Al2Tl2SSe3 (space group P3m1), (0001) in-plane biaxial strain of -3%, no out-of-plane cell relaxation / PBEsol / lowest optical phonon at the zone centre (negative if imaginary) 33.84 cm⁻¹